r2SCAN predicts that ordered AgCl₀.₇₅Br₀.₂₅ in I4̄2m, tetragonal (-0.75% [001] uniaxial strain) (remark: without LO-TO splitting) has a highest zone-center phonon frequency of 194 cm-1. PBEsol gives CaAl₂Te₄ in P4/nbm, tetragonal (-0.5% equibiaxial strain in (001)) (remark: without LO-TO splitting) a highest zone-center phonon frequency of 363 cm-1. r2SCAN predicts that Mg2HfO4 in Fd-3m (remark: without LO-TO splitting) has a highest zone-center phonon frequency of 796 cm-1. LDA gives LaSeBr in P4/nmm (remark: without LO-TO splitting) a highest zone-center phonon frequency of 198 cm-1.